Calculated properties

* RhCoY2 (Amm2, orthorhombic): r²SCAN Drude plasma frequency 2.11 eV, Fermi-surface rms average of vF 3.20 ×10⁵ m/s, product of resistivity and mean free path 38.2 ×10⁻¹⁶ Ω m², lowest plasma frequency ωp 1.75 eV, maximum Drude plasma frequency 2.56 eV, product of resistivity and electron mean free path along the most favourable axis 27.0 ×10⁻¹⁶ Ω m²
* WC-type ZrS: r²SCAN Drude plasma frequency 1.02 eV, Fermi-surface rms average of vF 3.17 ×10⁵ m/s, product of resistivity and mean free path 182 ×10⁻¹⁶ Ω m², lowest plasma frequency ωp 1.00 eV, maximum Drude plasma frequency 1.05 eV, product of resistivity and electron mean free path along the most favourable axis 176 ×10⁻¹⁶ Ω m²